Simulation summary

| Formula | Symmetry | Theory | Remark | E_mix (ref. CrGe2Se3 and CrGe2S3, both Immm) [meV/atom] |
|---|---|---|---|---|
| CrGe2Se2S | Immm | SCAN | doubtful: it includes the strain energy of another functional's geometry | 12.59 |